Relaxed structures from a DFT study of an ordered monolayer of the thiol C11H22S (R-SH → RS* + H*, R = undec-10-enyl, H* on a surface anion) on bare rutile SnO2(110)

They can include metastable forms, forms that only their symmetry keeps from distorting, and reference structures, such as a clean host or a free molecule. Many lattices were held, and may come from another functional. Learned potentials proposed many of the starting structures, and made any amorphous part.

A slab (22 C, 44 H, 32 O, 2 S and 16 Sn atoms), relaxed in rev-vdW-DF2 with the first 24 atoms held:
116
Lattice="5.2423 3.6658 0 -3.8451 5.4987 0 0 0 48" pbc="T T F"
O 0.697 4.582 1
O 3.318 6.415 1
Sn -0.614 3.666 2.164
Sn 2.007 5.498 2.164
O 0.594 1.937 2.285
O 3.216 3.77 2.285
O -1.823 5.394 2.286
O 0.799 7.226 2.286
Sn 2.619 1.833 2.57
Sn 5.24 3.666 2.57
O 0.697 4.582 3.616
O 3.318 6.415 3.616
O 2.619 1.833 4.556
O 5.24 3.666 4.556
Sn 0.696 4.582 5.634
Sn 3.317 6.415 5.634
O 0.139 2.589 5.745
O 2.76 4.421 5.745
O -1.367 4.743 5.744
O 1.254 6.576 5.744
Sn 1.308 0.917 5.898
Sn 3.93 2.749 5.898
O 2.619 1.833 7.166
O 5.24 3.666 7.166
O 0.695 4.585 7.825
O 3.318 6.415 7.825
Sn 2.619 1.834 9.213
O 0.564 1.982 9.234
Sn -0.615 3.667 9.159
Sn 5.238 3.669 9.214
O 3.184 3.815 9.233
O -1.795 5.353 9.236
Sn 2.007 5.501 9.159
O 0.828 7.186 9.235
O 0.699 4.579 10.542
O 3.313 6.423 10.544
O 5.227 3.681 11.282
O -1.224 7.329 11.282
Sn 1.303 0.922 12.539
Sn 3.924 2.754 12.543
O 0.136 2.571 12.633
O 2.777 4.42 12.631
Sn 0.689 4.593 12.641
O -1.371 4.774 12.62
Sn 3.316 6.419 12.647
O 1.23 6.591 12.623
O 2.581 1.886 13.954
O 1.424 9.113 13.951
H 2.136 2.524 14.566
H 1.858 8.477 14.571
S -2.055 3.005 15.191
S 0.865 4.388 15.178
H -0.171 1.558 15.447
H -1.065 5.767 15.499
H 3.544 4.408 15.88
H 0.447 6.639 15.896
C -1.109 1.665 16.002
C -0.108 5.696 16.025
C -0.784 1.898 17.473
C -0.365 5.414 17.5
H -3.405 5.599 17.498
H 0.023 2.646 17.552
H -1.052 4.556 17.59
H 1.493 4.384 17.884
H -0.918 6.292 17.895
H 3.588 5.964 18.022
C -0.329 0.589 18.13
H 4.058 3.55 18.169
C 0.877 5.177 18.352
H 1.502 6.09 18.353
C 0.229 0.798 19.538
H 1.14 1.426 19.479
H -2.562 4.408 19.685
H -0.197 3.945 19.762
C 0.541 4.77 19.785
H 2.28 3.515 20.029
H -0.501 1.378 20.136
C -3.292 4.998 20.275
H 0.042 5.611 20.305
H 1.034 8.043 20.339
C 1.759 4.32 20.587
H 2.482 5.154 20.664
H -1.817 5.834 21.625
C -2.744 5.231 21.684
H 0.672 2.994 21.904
H -1.716 3.337 21.909
C 1.414 3.813 21.985
H 3.142 2.529 22.171
H 0.376 0.345 22.255
C -2.468 3.94 22.454
H 1.849 6.995 22.473
H 0.917 4.621 22.558
C 2.632 3.318 22.76
H 3.361 4.145 22.855
C -1.998 4.174 23.889
H -1.035 4.72 23.889
H 1.632 1.895 24.048
C 2.3 2.772 24.147
H -1.025 2.263 24.264
H 0.312 7.188 24.296
H -2.722 4.831 24.406
H 2.467 5.948 24.574
C -1.843 2.872 24.691
H 1.737 3.527 24.727
C -0.283 7.877 24.93
H 4.179 3.281 25.092
C -1.599 3.106 26.151
H -1.035 6.229 26.205
C -0.564 7.22 26.247
H 0.292 2.154 26.338
H -2.391 3.652 26.681
C -0.519 2.703 26.825
C -0.285 7.761 27.436
H 4.026 3.25 27.515
H -0.396 2.909 27.89
H -0.516 7.244 28.37

A slab (22 C, 44 H, 32 O, 2 S and 16 Sn atoms), relaxed in rev-vdW-DF2 with the first 24 atoms held:
116
Lattice="-6.4663 3.6658 0 -5.2423 -3.6658 0 0 0 48" pbc="T T F"
O -7.167 -0.917 1
O -4.546 0.916 1
Sn -5.856 0 2.164
Sn -3.235 1.833 2.164
O -4.648 -1.729 2.285
O -9.686 -0.105 2.286
O -2.027 0.104 2.285
O -7.065 1.728 2.286
Sn -2.623 -1.833 2.57
Sn -0.002 0 2.57
O -7.167 -0.917 3.616
O -4.546 0.916 3.616
O -2.624 -1.833 4.556
O -0.003 0 4.556
Sn -7.167 -0.917 5.634
Sn -4.546 0.916 5.634
O -5.103 -1.077 5.745
O -9.231 -0.756 5.744
O -2.482 0.756 5.745
O -6.61 1.077 5.744
Sn -3.934 -2.749 5.898
Sn -1.313 -0.916 5.898
O -2.623 -1.833 7.166
O -0.002 0 7.166
O -7.176 -0.903 7.774
O -4.547 0.917 7.775
Sn -5.84 0.013 9.087
Sn -3.255 1.823 9.085
Sn -2.625 -1.83 9.239
O -4.685 -1.681 9.195
O -9.662 -0.155 9.224
O -2.06 0.157 9.191
O -7.025 1.686 9.22
Sn -5.25 -3.66 9.268
O -7.163 -0.926 10.378
O -4.534 0.902 10.529
O -2.649 -1.783 11.28
O -5.267 -3.646 11.362
Sn -7.188 -0.888 12.356
O -9.195 -0.735 12.603
O -6.645 1.047 12.628
Sn -3.918 -2.712 12.663
O -5.192 -1.087 12.675
Sn -1.353 -0.918 12.685
O -2.445 0.842 12.733
Sn -4.542 0.91 12.69
O -2.674 -1.77 13.943
O -6.443 3.637 14.042
H -5.952 2.964 14.613
S -4.882 1.095 15.172
H -3.594 -1.939 15.504
H -8.125 -1.217 15.471
H -2.523 0.695 15.5
C -3.219 1.469 15.86
H -8.082 2.473 16.709
S -3.745 -2.311 16.81
H -7.872 0.711 16.757
C -8.441 1.549 17.193
C -3.248 1.494 17.392
H -6.611 -1.091 17.52
H -6.446 -2.838 17.598
H -9.153 -1.356 17.736
H -3.688 0.545 17.756
C -7.073 -1.999 17.954
H -6.378 2.682 18.647
H -6.204 0.926 18.726
C -8.259 1.612 18.701
H -2.389 -1.215 19.104
C -6.8 1.772 19.117
H -8.677 0.695 19.16
C -6.981 -1.927 19.484
H -5.092 -0.871 19.513
H -4.935 -2.621 19.604
H -7.592 -1.084 19.857
H -2.184 0.827 19.928
C -5.537 -1.773 19.978
C -6.655 1.854 20.634
H -10.023 -0.74 20.654
H -4.607 1.171 20.709
H -7.26 2.699 21.012
H -7.094 0.944 21.089
C -5.213 2.009 21.102
C -5.384 -1.684 21.499
H -3.511 -0.598 21.478
H -9.793 1.314 21.522
C -3.926 -1.518 21.936
H -5.986 -0.842 21.889
H -5.804 -2.596 21.967
H -8.454 -0.498 22.613
C -5.07 2.074 22.623
H -3.011 1.419 22.655
H -5.681 2.908 23.016
C -8.863 -1.421 23.07
H -5.494 1.156 23.074
H -8.162 1.483 23.337
H -1.801 -0.425 23.419
C -3.718 -1.463 23.451
C -2.237 -1.353 23.834
H -4.138 -2.377 23.913
H -4.282 -0.619 23.886
H -6.589 -1.884 24.457
C -8.666 -1.366 24.585
H -6.866 -0.139 24.564
C -7.202 -1.113 24.964
H -9.31 -0.582 25.024
H -3.754 1.344 25.037
C -8.44 2.241 25.31
H -0.348 -0.062 25.44
H -9.077 1.55 25.88
C -7.48 2.905 25.956
C -6.929 -1.17 26.437
H -5.696 0.548 26.607
H -7.385 -2.011 26.973
H -7.316 2.774 27.028
C -6.164 -0.304 27.108
H -5.981 -0.411 28.179

A slab (22 C, 44 H, 32 O, 2 S and 16 Sn atoms), relaxed in rev-vdW-DF2 with the first 24 atoms held:
116
Lattice="5.2423 3.6658 0 -3.8451 5.4987 0 0 0 48" pbc="T T F"
O 0.697 4.582 1
O 3.318 6.415 1
Sn -0.614 3.666 2.164
Sn 2.007 5.498 2.164
O 0.594 1.937 2.285
O 3.216 3.77 2.285
O -1.823 5.394 2.286
O 0.799 7.226 2.286
Sn 2.619 1.833 2.57
Sn 5.24 3.666 2.57
O 0.697 4.582 3.616
O 3.318 6.415 3.616
O 2.619 1.833 4.556
O 5.24 3.666 4.556
Sn 0.696 4.582 5.634
Sn 3.317 6.415 5.634
O 0.139 2.589 5.745
O 2.76 4.421 5.745
O -1.367 4.743 5.744
O 1.254 6.576 5.744
Sn 1.308 0.917 5.898
Sn 3.93 2.749 5.898
O 2.619 1.833 7.166
O 5.24 3.666 7.166
O 0.679 4.604 7.776
O 3.297 6.443 7.773
Sn -0.64 3.665 9.084
Sn 2.014 5.521 9.083
Sn 2.602 1.856 9.239
O 0.543 1.988 9.167
O 3.184 3.836 9.167
O -1.799 5.357 9.25
O 0.824 7.192 9.249
Sn 5.23 3.679 9.281
O 0.724 4.541 10.381
O 3.325 6.399 10.512
O 2.539 1.949 11.282
O 5.184 3.744 11.379
Sn 0.683 4.593 12.362
O -1.334 4.79 12.525
O 1.191 6.555 12.523
Sn 1.324 0.98 12.685
O 0.123 2.667 12.746
Sn 3.867 2.756 12.687
Sn 3.274 6.464 12.653
O 2.685 4.46 12.768
O -1.199 7.294 13.974
O 1.398 9.158 14.026
H -3.307 4.796 14.556
S -2.09 3.248 15.122
H 1.907 4.832 15.402
H 0.844 6.273 15.572
H 0.364 1.46 15.83
H 2.593 2.052 15.769
C 1.829 5.846 15.833
C 0.535 1.636 16.899
S 2.218 2.326 17.064
H -0.172 2.422 17.209
H 4.652 3.529 17.308
H 0.354 4.374 17.434
C 2.008 5.765 17.351
H 2.879 5.125 17.568
H -2.694 5.181 17.595
C 0.301 0.375 17.724
H 2.234 6.765 17.762
C 0.76 5.206 18.037
H -0.027 5.982 18.037
C 0.05 0.66 19.205
H -0.734 1.438 19.282
H 0.179 8.096 19.415
H 1.698 3.86 19.456
C 1.008 4.727 19.466
H -0.855 3.633 19.552
H 0.959 1.095 19.667
H 1.523 5.522 20.04
C 0.987 8.595 19.986
H 1.812 7.861 20.056
C -0.29 4.351 20.178
H -0.93 5.251 20.256
H 3.549 4.224 21.306
C 4.312 3.425 21.384
H 0.507 2.825 21.496
H -0.974 7.318 21.472
C -0.088 3.757 21.571
H 3.232 6.439 21.676
H -0.112 0.179 22.003
C -0.148 7.719 22.094
H 0.515 4.458 22.182
H 0.604 6.91 22.159
C -1.407 3.476 22.285
H -1.993 4.415 22.332
H 2.376 3.306 23.422
C 3.17 2.537 23.493
H -2.028 6.345 23.618
H -0.742 1.94 23.672
C -1.257 2.919 23.699
H 1.974 5.769 23.83
H 3.977 2.99 24.102
C -1.218 6.805 24.217
H -0.61 3.597 24.29
H -0.418 6.044 24.289
C 2.63 6.45 24.403
H 2.146 7.447 24.388
H 1.222 2.285 25.549
C 2.097 1.617 25.625
H 1.14 4.576 25.808
C 2.716 5.99 25.825
H 2.88 2.174 26.174
H -1.756 2.809 26.439
C 1.92 5.078 26.388
C -2.122 5.886 26.392
H -0.361 0.736 26.581
H -1.295 5.198 26.619
C -3.359 5.576 26.791
H 1.669 8.319 27.334
H 2.014 4.793 27.438

A slab (22 C, 44 H, 48 O, 2 S and 24 Sn atoms), relaxed in rev-vdW-DF2 with the first 36 atoms held:
140
Lattice="-9.0874 1.8329 0 1.2239 -7.3316 0 0 0 48" pbc="T T F"
O -0.701 -4.583 1
O -7.167 -0.917 1
O -4.546 0.916 1
Sn -2.011 -5.499 2.164
Sn 0.61 -3.666 2.164
Sn -5.856 0 2.164
O -5.841 -5.604 2.286
O -3.22 -3.771 2.286
O -7.269 -3.562 2.285
O -0.599 -1.938 2.286
O -4.648 -1.729 2.285
O -2.027 0.104 2.285
Sn -5.245 -3.666 2.57
Sn -2.623 -1.833 2.57
Sn -0.002 0 2.57
O -0.701 -4.583 3.616
O -7.167 -0.917 3.616
O -4.546 0.916 3.616
O -5.245 -3.666 4.556
O -2.624 -1.833 4.556
O -0.003 0 4.556
Sn -0.701 -4.582 5.634
Sn -7.167 -0.917 5.634
Sn -4.546 0.916 5.634
O -1.258 -6.576 5.745
O -2.765 -4.422 5.744
O -7.725 -2.91 5.745
O -0.144 -2.589 5.744
O -5.103 -1.077 5.745
O -6.61 1.077 5.744
Sn -6.555 -4.582 5.898
Sn -3.934 -2.749 5.898
Sn -1.313 -0.916 5.898
O -5.245 -3.666 7.166
O -2.623 -1.833 7.166
O -0.002 0 7.166
O -7.178 -0.894 7.746
O -3.304 -6.369 7.788
O -0.757 -4.576 7.79
Sn 0.578 -3.669 9.05
O -7.31 -3.5 9.122
Sn -5.839 0.027 9.05
Sn 1.21 -7.31 9.242
O -5.814 -5.639 9.202
Sn -2.019 -5.485 9.205
O -0.573 -1.971 9.204
O -4.684 -1.676 9.177
O -2.069 0.165 9.156
O -3.202 -3.798 9.274
Sn -5.264 -3.654 9.254
Sn -2.628 -1.811 9.256
O -7.148 -0.946 10.334
O -0.654 -4.579 10.518
O -4.561 0.88 10.506
O 1.16 -7.207 11.272
O -5.352 -3.615 11.325
O -2.638 -1.723 11.32
Sn -7.182 -0.879 12.316
O -2.797 -4.391 12.463
O -0.109 -2.516 12.485
O -6.669 1.07 12.481
Sn -3.357 -6.395 12.644
Sn -3.95 -2.725 12.559
O -5.175 -1.09 12.623
O -1.304 -6.517 12.693
Sn -6.625 -4.571 12.696
Sn -0.718 -4.518 12.661
Sn -1.291 -0.823 12.676
O -7.703 -2.791 12.762
O 1.21 -7.299 13.979
O -5.187 -3.679 13.996
O -2.653 -1.817 13.961
H -2.166 -2.535 14.514
H -4.713 -4.344 14.583
H -8.376 -0.62 15.049
S -1.072 -4.123 15.126
S -5.184 0.972 15.074
H -7.269 -2.948 15.207
H -2.85 0.412 15.458
C 0.417 -3.247 15.757
H -4.182 -1.689 15.958
C -7.522 -2.353 16.097
C -3.751 0.424 16.089
H -6.632 -1.735 16.315
H -6.771 -5.037 16.49
H 0.054 -2.72 16.658
C -3.986 -0.933 16.738
H -2.377 -6.124 16.85
H -1.859 -1.278 16.972
H 0.317 -5.623 17.137
H -5.703 -3.897 17.327
H -2.918 -3.495 17.327
C -7.786 -3.302 17.267
C -6.701 -4.377 17.376
H -4.885 -0.891 17.377
C -2.781 -1.351 17.584
H -7.059 0.331 17.873
C -2.908 -2.763 18.159
H -7.842 -2.722 18.21
H -2.652 -0.627 18.413
H -4.713 -5.834 18.588
C -6.783 -5.215 18.651
H -3.88 -2.867 18.677
H -0.803 -2.899 18.678
C -6.932 1.029 18.724
H -9.01 1.65 18.726
H -1.641 -5.23 18.751
C -1.788 -3.109 19.14
H -5.981 -1.582 19.39
H -6.684 -4.55 19.533
C -1.821 -4.561 19.615
H -4.86 -0.324 19.938
H -2.836 -4.8 19.986
H -1.86 -2.436 20.016
C -6.944 0.254 20.042
C -5.838 -0.796 20.157
H -7.928 -0.236 20.174
H -1.816 0.365 20.25
H 0.217 -4.591 20.347
C -0.795 -4.865 20.706
H -6.845 0.971 20.88
C -0.791 -6.332 21.135
H -1.794 -6.618 21.504
H -3.628 -1.948 21.529
C -5.778 -1.45 21.547
H -0.991 -4.221 21.586
C -4.619 -2.385 21.71
H -0.527 -1.405 21.672
H -6.727 -1.976 21.76
H -7.854 -4.439 21.858
C -4.7 -3.67 22.068
C 0.254 -6.645 22.216
H -3.807 -4.289 22.185
H -5.661 -4.146 22.284
H -5.694 -0.64 22.3
C -0.862 -0.778 22.509
H 0.019 -6.088 23.141
C -1.158 -1.36 23.674
H -1.075 -2.44 23.814
H -1.494 -0.775 24.535

A slab (22 C, 44 H, 48 O, 2 S and 24 Sn atoms), relaxed in rev-vdW-DF2 with the first 36 atoms held:
140
Lattice="7.8635 5.4987 0 -3.8451 5.4987 0 0 0 48" pbc="T T F"
O 0.697 4.582 1
O 3.318 6.415 1
O 5.939 8.248 1
Sn -0.614 3.666 2.164
Sn 2.007 5.498 2.164
Sn 4.628 7.331 2.164
O 0.594 1.937 2.285
O 3.216 3.77 2.285
O -1.823 5.394 2.286
O 5.837 5.603 2.285
O 0.799 7.226 2.286
O 3.42 9.059 2.286
Sn 2.619 1.833 2.57
Sn 5.24 3.666 2.57
Sn 7.861 5.499 2.57
O 0.697 4.582 3.616
O 3.318 6.415 3.616
O 5.939 8.248 3.616
O 2.619 1.833 4.556
O 5.24 3.666 4.556
O 7.861 5.499 4.556
Sn 0.696 4.582 5.634
Sn 3.317 6.415 5.634
Sn 5.939 8.248 5.634
O 0.139 2.589 5.745
O 2.76 4.421 5.745
O -1.367 4.743 5.744
O 5.381 6.254 5.745
O 1.254 6.576 5.744
O 3.875 8.409 5.744
Sn 1.308 0.917 5.898
Sn 3.929 2.749 5.898
Sn 6.551 4.582 5.898
O 2.619 1.833 7.166
O 5.24 3.666 7.166
O 7.861 5.499 7.166
O 0.676 4.612 7.746
O 3.334 6.471 7.789
O 5.882 8.25 7.789
Sn -0.65 3.666 9.05
O 0.543 1.995 9.118
O 3.182 3.839 9.109
Sn 2.022 5.53 9.051
Sn 2.601 1.861 9.232
O -1.8 5.363 9.211
O 5.797 5.654 9.209
O 0.821 7.191 9.211
Sn 4.618 7.342 9.201
Sn -0.011 0.024 9.26
Sn 5.221 3.677 9.261
O 3.438 9.035 9.284
O 0.734 4.535 10.332
O -1.886 2.742 10.505
O 3.298 6.387 10.516
O -0.032 0.133 11.335
O 2.535 1.977 11.257
O 5.123 3.72 11.337
Sn 0.669 4.614 12.312
O -1.351 4.809 12.362
O 1.184 6.566 12.484
O 3.839 8.465 12.489
Sn -1.944 2.811 12.639
Sn 6.509 4.627 12.567
Sn 1.347 0.995 12.663
O 0.141 2.689 12.727
Sn 3.844 2.749 12.696
O 2.674 4.459 12.71
O 5.353 6.299 12.66
Sn 3.271 6.459 12.662
O 5.25 3.672 13.999
O 7.812 5.564 13.965
O -1.216 7.297 13.981
H 1.863 8.448 14.548
H -3.473 5.014 14.675
H 1.861 4.629 14.97
S -2.085 3.396 15.06
S 3.06 6.768 15.148
H 0.02 2.271 15.428
C 2.205 5.263 15.801
H 6.078 6.009 15.785
C -0.873 2.445 16.048
H 4.111 4.32 16.093
H 2.384 2.513 16.27
H 1.319 5.603 16.362
C 6.434 6.646 16.613
C 3.187 4.48 16.674
H -3.292 5.788 16.849
H -0.577 3.136 16.857
H 2.937 9.394 17.033
C 2.662 3.122 17.151
H 5.545 6.86 17.232
C 7.485 5.904 17.439
H 0.794 7.77 17.366
H 3.473 5.102 17.544
H -0.821 5.857 17.585
H 1.746 3.256 17.758
C 3.168 10.029 17.912
C -0.128 7.873 17.973
H 5.139 9.198 18.21
H -0.095 1.022 18.316
H 3.501 7.306 18.443
H 6.062 4.638 18.469
C -0.575 6.494 18.46
H 4.004 2.991 18.848
H 1.419 5.692 18.772
C 4.201 9.321 18.786
H -0.21 3.762 19.009
H -1.516 6.593 19.036
C 0.471 5.798 19.334
C 3.741 7.961 19.305
H 5.726 7.165 19.621
H 4.461 9.972 19.644
C 0.024 4.434 19.858
H 4.015 5.282 19.87
H 2.797 8.078 19.871
H 1.963 3.512 20.195
H 0.705 6.448 20.2
C 4.783 7.28 20.191
H -0.924 4.559 20.412
H 0.155 1.775 20.703
C 4.344 5.915 20.718
C 1.052 3.764 20.77
H 6.332 5.094 20.808
H 5.027 7.941 21.045
H 0.75 8.668 21.173
H 3.459 6.033 21.371
C 0.509 2.503 21.456
H 1.374 4.483 21.548
C 5.456 5.182 21.482
H -2.659 5.326 21.802
C 5.052 3.812 21.938
H -0.385 2.795 22.044
H 5.791 5.783 22.347
C 1.502 1.847 22.369
C -2.112 6.032 22.436
H 2.064 2.522 23.028
H -1.387 5.608 23.135
C 1.353 8.829 23.175
H 1.038 7.816 23.435
H 1.794 9.433 23.974

A slab (22 C, 44 H, 48 O, 2 S and 24 Sn atoms), relaxed in rev-vdW-DF2 with the first 36 atoms held:
140
Lattice="-9.0874 1.8329 0 1.2239 -7.3316 0 0 0 48" pbc="T T F"
O -0.701 -4.583 1
O -7.167 -0.917 1
O -4.546 0.916 1
Sn -2.011 -5.499 2.164
Sn 0.61 -3.666 2.164
Sn -5.856 0 2.164
O -5.841 -5.604 2.286
O -3.22 -3.771 2.286
O -7.269 -3.562 2.285
O -0.599 -1.938 2.286
O -4.648 -1.729 2.285
O -2.027 0.104 2.285
Sn -5.245 -3.666 2.57
Sn -2.623 -1.833 2.57
Sn -0.002 0 2.57
O -0.701 -4.583 3.616
O -7.167 -0.917 3.616
O -4.546 0.916 3.616
O -5.245 -3.666 4.556
O -2.624 -1.833 4.556
O -0.003 0 4.556
Sn -0.701 -4.582 5.634
Sn -7.167 -0.917 5.634
Sn -4.546 0.916 5.634
O -1.258 -6.576 5.745
O -2.765 -4.422 5.744
O -7.725 -2.91 5.745
O -0.144 -2.589 5.744
O -5.103 -1.077 5.745
O -6.61 1.077 5.744
Sn -6.555 -4.582 5.898
Sn -3.934 -2.749 5.898
Sn -1.313 -0.916 5.898
O -5.245 -3.666 7.166
O -2.623 -1.833 7.166
O -0.002 0 7.166
O -0.701 -4.578 7.745
O -7.136 -0.884 7.79
O -4.582 0.891 7.789
Sn -2.038 -5.515 9.039
Sn -8.452 -1.812 9.046
O -5.813 -5.651 9.201
O -3.185 -3.813 9.169
Sn -5.246 -3.662 9.245
O -7.305 -3.514 9.16
O -0.567 -1.977 9.214
O -4.676 -1.674 9.193
Sn -5.858 0.003 9.221
O -2.061 0.148 9.202
Sn -7.863 -5.493 9.251
Sn -2.628 -1.834 9.254
O -0.704 -4.585 10.328
O -3.284 -6.37 10.517
O -7.195 -0.964 10.516
O -7.866 -5.441 11.319
O -5.241 -3.657 11.273
O -2.638 -1.859 11.328
Sn -0.7 -4.584 12.301
O -0.2 -2.628 12.543
O -5.105 -1.057 12.534
O -6.617 1.07 12.484
O -1.21 -6.525 12.609
Sn -1.307 -0.906 12.586
Sn -3.335 -6.383 12.664
Sn -6.509 -4.56 12.676
O -2.677 -4.385 12.726
O -7.812 -2.938 12.692
Sn -3.98 -2.753 12.679
Sn -7.17 -0.933 12.669
O -5.245 -3.654 13.944
O -2.602 -1.777 14.014
O -9.067 1.759 14.006
H -8.554 1.046 14.524
H -3.043 -1.064 14.576
H -0.642 -3.271 14.994
S -7.402 -0.669 15.138
S -4.456 0.494 15.115
H -2.497 -4.532 15.329
H 0.477 -4.575 15.551
C 0.223 -3.504 15.638
H -4.931 -4.546 15.91
C -2.913 -5.277 16.024
H -1.313 -1.402 16.581
C -4.174 -4.726 16.69
H -3.291 -2.756 16.74
H -2.134 -5.519 16.767
H -8.713 0.814 16.947
H -5.729 -2.385 16.985
C -0.105 -3.128 17.088
C -0.475 -1.653 17.263
H -4.585 -5.472 17.392
H -0.941 -3.763 17.429
C -3.876 -3.412 17.416
H -8.331 -1.546 17.733
C -5.117 -2.64 17.871
H -4.068 -0.754 17.981
H -0.727 -6.828 18.154
H -6.451 -0.118 18.2
H -3.224 -3.608 18.292
H 0.982 -6.54 18.509
H -5.745 -3.279 18.523
C -4.733 -1.365 18.624
C -0.849 -1.277 18.693
C -1.13 0.217 18.844
H -1.732 -1.856 19.018
C -5.909 -0.503 19.085
H -3.532 -6.028 19.407
H -0.025 -1.566 19.373
H -4.124 -1.643 19.509
H -6.631 -1.131 19.642
H -5.963 -5.387 19.688
H -1.306 -4.877 19.707
C -5.459 0.659 19.972
H 0.413 -4.656 20.074
C -0.272 -6.695 20.267
C -0.501 -5.191 20.402
C -5.379 -5.821 20.521
H -2.403 0.091 20.591
H -4.875 0.258 20.823
H -4.238 -3.999 20.877
H 0.533 -7.005 20.96
H -7.302 0.862 21.084
H -1.865 -2.905 21.255
C -4.886 -4.695 21.443
H -5.429 -1.974 21.534
H -0.127 -2.736 21.561
C -0.858 -4.747 21.819
C -1.05 -3.227 21.93
C -5.996 -3.935 22.103
C -6.142 -2.608 22.069
H -1.782 -5.256 22.152
H -4.248 -5.148 22.229
H -0.063 -5.069 22.517
H -6.965 -2.102 22.581
H -6.726 -4.542 22.657
H -3.268 -1.945 22.999
C -1.341 -2.768 23.325
C -2.467 -2.162 23.711
H -0.565 -2.98 24.074
H -2.637 -1.869 24.749

A slab (11 C, 22 H, 32 O, 1 S and 16 Sn atoms), relaxed in rev-vdW-DF2 with the first 24 atoms held:
82
Lattice="-6.4663 3.6658 0 -5.2423 -3.6658 0 0 0 48" pbc="T T F"
O -7.167 -0.917 1
O -4.546 0.916 1
Sn -5.856 0 2.164
Sn -3.235 1.833 2.164
O -4.648 -1.729 2.285
O -9.686 -0.105 2.286
O -2.027 0.104 2.285
O -7.065 1.728 2.286
Sn -2.623 -1.833 2.57
Sn -0.002 0 2.57
O -7.167 -0.917 3.616
O -4.546 0.916 3.616
O -2.624 -1.833 4.556
O -0.003 0 4.556
Sn -7.167 -0.917 5.634
Sn -4.546 0.916 5.634
O -5.103 -1.077 5.745
O -9.231 -0.756 5.744
O -2.482 0.756 5.745
O -6.61 1.077 5.744
Sn -3.934 -2.749 5.898
Sn -1.313 -0.916 5.898
O -2.623 -1.833 7.166
O -0.002 0 7.166
O -7.187 -0.89 7.763
O -4.553 0.929 7.764
Sn -5.844 0.021 9.076
Sn -3.259 1.831 9.081
Sn -2.631 -1.819 9.247
O -4.689 -1.675 9.155
O -9.665 -0.147 9.222
O -2.063 0.164 9.155
O -7.031 1.694 9.222
Sn -5.255 -3.65 9.283
O -7.146 -0.939 10.362
O -4.533 0.893 10.505
O -2.683 -1.739 11.28
O -5.291 -3.604 11.364
Sn -7.191 -0.873 12.341
O -9.208 -0.716 12.488
O -6.647 1.066 12.564
Sn -3.924 -2.691 12.692
O -5.201 -1.059 12.717
Sn -1.369 -0.907 12.697
Sn -4.549 0.939 12.67
O -2.455 0.858 12.722
O -2.65 -1.798 13.963
O -6.438 3.625 14.026
H -5.944 2.909 14.562
H -8.002 -1.184 14.818
S -4.833 1.243 15.145
H -5.722 -1.789 15.637
C -8.506 -1.637 15.691
H -2.233 0.132 15.838
H -8.792 -0.789 16.332
C -2.326 1.071 16.413
H -3.382 -2.302 16.534
C -6.19 -1.966 16.623
H -6.296 -0.97 17.091
H -6.464 3.471 17.068
H -2.773 0.8 17.389
C -5.26 -2.83 17.474
C -3.835 -2.283 17.546
H -7.557 1.087 17.519
H -3.864 -1.217 17.835
H -9.416 -0.453 18.292
H -5.292 0.754 18.319
H -5.68 -2.917 18.497
C -9.409 0.627 18.532
C -7.97 1.135 18.548
H -7.966 2.206 18.823
H -7.106 -0.721 19.262
C -5.591 0.827 19.386
C -7.049 0.361 19.492
H -9.838 0.704 19.551
H -5.518 1.895 19.653
H -4.734 -1.062 20.15
C -4.632 0.03 20.218
H -7.399 0.472 20.535
C -3.683 0.543 21.006
H -3.549 1.624 21.108
H -3.007 -0.095 21.581

A slab (11 C, 22 H, 32 O, 1 S and 16 Sn atoms), relaxed in rev-vdW-DF2 with the first 24 atoms held:
82
Lattice="-6.4663 3.6658 0 -5.2423 -3.6658 0 0 0 48" pbc="T T F"
O -7.167 -0.917 1
O -4.546 0.916 1
Sn -5.856 0 2.164
Sn -3.235 1.833 2.164
O -4.648 -1.729 2.285
O -9.686 -0.105 2.286
O -2.027 0.104 2.285
O -7.065 1.728 2.286
Sn -2.623 -1.833 2.57
Sn -0.002 0 2.57
O -7.167 -0.917 3.616
O -4.546 0.916 3.616
O -2.624 -1.833 4.556
O -0.003 0 4.556
Sn -7.167 -0.917 5.634
Sn -4.546 0.916 5.634
O -5.103 -1.077 5.745
O -9.231 -0.756 5.744
O -2.482 0.756 5.745
O -6.61 1.077 5.744
Sn -3.934 -2.749 5.898
Sn -1.313 -0.916 5.898
O -2.623 -1.833 7.166
O -0.002 0 7.166
O -7.185 -0.888 7.763
O -4.555 0.929 7.764
Sn -5.845 0.022 9.08
Sn -3.258 1.829 9.076
Sn -2.632 -1.819 9.247
O -4.69 -1.673 9.154
O -9.663 -0.147 9.225
O -2.061 0.163 9.154
O -7.031 1.695 9.224
Sn -5.254 -3.649 9.283
O -7.149 -0.944 10.362
O -4.526 0.896 10.504
O -2.687 -1.74 11.28
O -5.285 -3.599 11.364
Sn -7.193 -0.877 12.341
O -6.651 1.071 12.496
O -9.202 -0.721 12.556
Sn -3.92 -2.691 12.695
O -5.203 -1.063 12.724
Sn -1.368 -0.904 12.694
Sn -4.559 0.931 12.671
O -2.46 0.857 12.717
O -2.644 -1.796 13.963
O -6.44 3.63 14.025
H -5.936 2.923 14.563
H -6.61 -0.215 14.84
S -4.737 1.318 15.139
H -6.813 -2.566 15.7
C -5.996 0.103 15.702
H -4.563 -1.514 15.806
C -5.392 -1.102 16.409
H -6.682 0.657 16.361
H -8.272 2.381 16.588
C -6.444 -2.182 16.669
H -11.421 -0.039 17.076
H -7.323 -1.743 17.177
H -4.946 -0.764 17.363
C -0.67 0.319 17.503
C -1.659 -0.843 17.594
H -8.741 0.097 17.636
H -2.65 -0.448 17.889
H -6.686 1.386 18.361
H -5.676 -2.985 18.524
C -8.67 0.561 18.641
C -7.707 1.745 18.595
H -4.202 1.536 18.796
H -9.687 0.932 18.866
H -7.306 -0.938 19.434
H -7.64 2.197 19.604
H -4.077 -0.735 19.737
C -8.294 -0.501 19.675
C -4.104 2.052 19.771
H -5.084 2.532 19.966
C -3.859 -0.275 20.706
H -8.18 -0.022 20.666
C -3.835 1.052 20.854
H -3.67 -0.953 21.541
H -3.616 1.472 21.844
